| crystal | system | theory | remark | result |
|---|---|---|---|---|
| amorphous In-Zn oxide (In:Zn = 5:1) | In atom (bonded to 5 O at 2.07 to 2.20 Å), defect-free, quenched sample 4 | LAK on r²SCAN geometries | such values missed their lab check, which had only other elements; a learned potential made the glass | ¹¹⁵In quadrupole coupling C_Q (eQV_zz/h) -129 MHz |
| amorphous InZnO_x (In/Zn = 2/1) | In atom (bonded to 6 O; 3.01 Å from the defect) at an O vacancy with one H 3.1 Å away (charge -1; as H on metal; the missing O was bonded to 3 In; the metals nearest to the vacant site are In at 1.5 Å, In at 2.1 Å, In at 2.4 Å, Zn at 2.4 Å and In at 3.6 Å) | HSE06 on r²SCAN geometries | such values missed their lab check, which had only other elements; a learned potential made the glass; it may ionize in a larger cell; metals trap two of the electrons, and in HSE06 such forms are almost never as stable as charge +1; includes a lasting rearrangement of the glass | ¹¹⁵In quadrupole coupling C_Q (eQV_zz/h) 137 MHz |
| amorphous InGaO_x (In/Ga = 2/1) | In atom (bonded to 7 O; to 6 O without the defect; 3.98 Å from the defect) at interstitial H (charge -1; as H on metal; nearest metals In at 1.8 Å, Ga at 2.5 Å, Ga at 2.8 Å, Ga at 2.9 Å and Ga at 3.0 Å) | r2SCAN | such values missed their lab check, which had only other elements; a learned potential made the glass; usually not the lowest form at this charge; includes a lasting rearrangement of the glass | ¹¹⁵In quadrupole coupling C_Q (eQV_zz/h) 225 MHz; electric field gradient asymmetry parameter 0.40 |